Simulation summary

Sc2Pd6Pt (Fmmm) | r2SCAN meta-GGA | CIE L* 80 | a* value -2 | b* value 2 | CIELAB chroma C* 3